r2SCAN meta-GGA gives a neutral Li interstitial in CuBi3O6 (P2/m) (40-atom cell) a largest shift of a host atom of 0.450 Å.
HISS gives a neutral Zr-on-Y antisite in Y2ScZr3N6 (C2/m) (36-atom cell) a density of states within about 0.4 eV of the Fermi level of 0.188 states/eV per atom.
HSE06 hybrid DFT predicts that Zn substituting for In in Sc4InC2S (P-6m2) (1 in 4) has a substitution energy of 1.14 eV.
r2SCAN meta-GGA predicts that In8Ga4Sb9P3 (Fmm2) has a volume of 30.5 Å³ per atom.
DFT (PBEsol) predicts that a Ge-for-Al substitution (GeAl) in copper(I) tetrachloroaluminate (I-4, tetragonal) (1 out of 5) has a net spin moment of the cell of 1 μB and a largest spin moment on one atom of 0.147 μB.
r2SCAN meta-GGA predicts that ZrRh2Cu (Fm-3m, cubic) has a density of states within about 0.4 eV of the Fermi level of 0.690 states/eV per atom.
HSE06 hybrid DFT predicts that a Pt-for-Pd substitution (PtPd) (site 4 of 4) in Y2ZrPd9 (P4/mmm, tetragonal) (1 out of 18) (remark: doubtful: it includes the strain energy of another functional's geometry) has a substitution energy of -0.27 eV.
DFT (PBEsol) predicts that BaTeS3 (Pnma, orthorhombic) has a lattice constant a of 7.149 Å, a lattice constant b of 6.848 Å, a lattice constant c of 10.98 Å, a density of 4.462 g/cm³, a mean distance to the nearest neighbour of 2.568 Å and a mean distance from Te to its 3 nearest neighbours of 2.405 Å.
r²SCAN+rVV10 predicts that a free-standing 2D crystal of vanadium oxydibromide (Immm, orthorhombic) (2L) has an electron affinity of 6.43 eV.
PET-OMat-S (machine-learned potential) predicts that Fe5Pt4Ni (Pmmm) has a volume of 12.9 Å³ per atom.
LDA+SOC gives a neutral Se interstitial in Sb2Se (P-3m1) (36-atom cell, Se-rich) (remark: doubtful: it includes the strain energy of another functional's geometry) a defect formation energy of 1.16 eV.
DFT (PBEsol) predicts that the (010) surface of Ag2HgSnS3Te (Cm) (4.1 Å film) has an ionization potential of 5.88 eV.